Computed values

Compound & Functional & Remark & log10 of the forward rate constant in s⁻¹ at 200 °C & log10 of the forward rate constant in s⁻¹ at 300 °C & log10 of the forward rate constant in s⁻¹ at 400 °C & Base-10 logarithm of the per-site reverse rate constant in s⁻¹ at 300 °C and unit coverages \\
\hline
CH₃CHC(C)O* → CH₂CHC(C)O* + H* on Ru(101̄5) & harmonic transition-state theory on r2SCAN+rVV10//rev-vdW-DF2 & the same calculation in rev-vdW-DF2 missed its lab check on barriers & 9.6 & 10.1 & 10.5 & 6.4 \\